Calculated properties

Task: estimate the r2SCAN result for Cu2Au3Zn2 (No. 12).
Answer: unscreened plasma energy of free electrons 7.58 eV, least unscreened plasma energy over polarisations 6.70 eV, lowest plasmon 11.33 eV, plasmonic quality −ε1/ε2 at 633 nm 1.8, sunlight absorbed by an opaque piece 22 % and daylight through a 10 nm film 38 %

Q: What does r2SCAN give for V5Mo3 (No. 123)?
A: The unscreened plasma energy of free electrons is 6.71 eV, the least unscreened plasma energy over polarisations is 5.78 eV, the lowest plasmon is 11.23 eV, the plasmonic quality −ε1/ε2 at 633 nm is 0.06, the sunlight absorbed by an opaque piece is 33 % and the daylight through a 10 nm film is 14 %.

Task: estimate the r2SCAN result for Sr2PdIn3 (No. 8).
Answer: unscreened plasma energy of free electrons 3.25 eV, least unscreened plasma energy over polarisations 2.23 eV, lowest plasmon 10.88 eV, plasmonic quality −ε1/ε2 at 633 nm 0.19, sunlight absorbed by an opaque piece 41 % and daylight through a 10 nm film 26 %

Task: estimate the r2SCAN result for WPt2Cu (No. 123).
Answer: unscreened plasma energy of free electrons 5.96 eV, least unscreened plasma energy over polarisations 5.57 eV, plasmonic quality −ε1/ε2 at 633 nm 0.12, sunlight absorbed by an opaque piece 35 %, daylight through a 10 nm film 17 % and width of hyperbolic range 0.00 eV

Task: estimate the r2SCAN result for BaPdAg2In (No. 44).
Answer: unscreened plasma energy of free electrons 4.84 eV, least unscreened plasma energy over polarisations 4.05 eV, lowest plasmon 7.99 eV, plasmonic quality −ε1/ε2 at 633 nm 0.76, sunlight absorbed by an opaque piece 34 % and daylight through a 10 nm film 38 %

Q: What does r2SCAN give for CuHfZrS4 (No. 74)?
A: The unscreened plasma energy of free electrons is 3.22 eV, the least unscreened plasma energy over polarisations is 3.07 eV, the lowest plasmon is 19.77 eV, the sunlight absorbed by an opaque piece is 66 %, the daylight through a 10 nm film is 39 % and the width of hyperbolic range is 0.00 eV.

Task: estimate the r2SCAN result for Pd7Au5 (C2/m).
Answer: unscreened plasma energy of free electrons 4.82 eV, least unscreened plasma energy over polarisations 3.85 eV, lowest plasmon 23.03 eV, plasmonic quality −ε1/ε2 at 633 nm 0.44, sunlight absorbed by an opaque piece 34 % and daylight through a 10 nm film 25 %

Task: estimate the r2SCAN result for NiRhAl2 (No. 123).
Answer: unscreened plasma energy of free electrons 6.07 eV, least unscreened plasma energy over polarisations 4.71 eV, lowest plasmon 20.07 eV, plasmonic quality −ε1/ε2 at 633 nm 0.33, sunlight absorbed by an opaque piece 40 % and daylight through a 10 nm film 45 %